Calculated properties

FeGe3Mn3 in P2, no. 3
functional: r²SCAN
magnetic moment per atom: 1.70 μB/atom

Al12O33W5 in C2/m, no. 12
functional: r²SCAN
magnetic moment per atom: 0.00 μB/atom

BeCCo2Mo3 in Fd-3m, no. 227
functional: r²SCAN
E_f: -0.10 eV/atom

MoN5Zr3 in P-1, no. 2
functional: HSE
mass density: 7.06 g cm⁻³

Co2MnSiO6 in P21/c
functional: r2SCAN+U
remark: the magnetic order is undecided
maximum on-site magnetic moment: 2.61 μ_B
μ0M: 0.00 T
energy change from FM to the most stable non-FM ordering: -21 meV per magnetic atom

AgO5V2 in C2/m, no. 12
functional: r2SCAN+U
E_f: -2.02 eV/atom

ordered Ga0.8Al0.2As in I-4, no. 82
functional: r²SCAN
magnetic moment per atom: 0.00 μB/atom

ClSbTeY2 in R3m, no. 160
functional: r2SCAN+rVV10
E_f: -1.73 eV/atom